1. B₄ErW (Pbam): r2SCAN shifted to the HSE06 gap refractive index at 589 nm (along a) 3.56, refractive index at 589 nm (along b) 4.15, refractive index at 589 nm (along c) 3.77
2. PtSb2 (Pnnm): DFT-r2SCAN interband ε2 (3 eV) 24, interband ε2 (5 eV) 8.6
3. B₂C₂Er (P4/mbm): DFT-r2SCAN states at the Fermi level 0.17 per eV per atom
4. Cs₂O₇Tl₄ (P-31m): r2SCAN shifted to the HSE06 gap computed onset above band gap 0.24 eV, onset of direct absorption at 10 per μm 2.35 eV, direct absorption at 589 nm 8.7 per μm, efficiency of an ideal solar cell 0.5 μm thick by direct absorption 26.5 %
5. GeTe₈V₄ (F-43m): r2SCAN + SOC orbital moments (spins along a, V) -0.023 μB
6. Cu₅Se₂Te₂ (C2/m): DFT-r2SCAN absorption of a small sphere in water (400 to 700 nm) 23 μm²/μm³, absorption of a small sphere in water (700 to 1350 nm) 14 μm²/μm³
7. cubic rubidium nickel fluoride (Pm-3m): DFT-HSE06 sizes of the largest moments within atomic spheres (Ni) 1.76 μB
8. CuMgPd (Cm): DFT-r2SCAN volume 14.4 Å³ per atom
9. (H₃O)Cl·5H₂O (Pbcm): r2SCAN+rVV10 field gradient Vzz (Cl) 2.69 ×10²¹ V/m², field gradient's asymmetry (Cl) 0.05, quadrupole coupling size (Cl) 5.31 MHz, highest NQR line (Cl) 2.66 MHz
10. cadmium diarsenide (Pna2₁): r2SCAN+rVV10 elastic constant (C11) 84.8 GPa, elastic constant (C12) 41.7 GPa, elastic constant (C13) 39.1 GPa, elastic constant (C22) 72.7 GPa, elastic constant (C23) 41.0 GPa, elastic constant (C33) 73.3 GPa
11. FeO₆SrTe₂ (C2/c): r2SCAN+U sizes of spin moments (with spin-orbit coupling, Fe) 3.38 μB
12. BiMnO₅P (P-1): DFT-HSE06 computed least direct gap 4.18 eV, computed band gap with spin-orbit coupling 3.72 eV